Calculated properties

DFT (r2SCAN) run on amorphous InGaZnO4 (a-InGaZnO4), O atom (bonded to 1 In, 1 Ga and 2 Zn; 3.40 Å from the defect) at an O vacancy holding one H (charge +1; as H on metal; the missing O was bonded to 2 In and 2 Zn; nearest metals In at 2.0 Å, Zn at 2.2 Å, Zn at 2.2 Å, In at 2.6 Å and Zn at 3.2 Å) (remark: not checked against measurements; a learned potential made the glass; without the cell's charged background, about 0.2 eV higher per unit of positive charge; with the core hole its sign may differ) finished: initial-state O 1s core-level shift (CLS) from the mean O binding energy in the defect-free film = 0.44 eV, O 1s binding energy shift in the initial-state approximation, relative to the same atom without the defect = 0.13 eV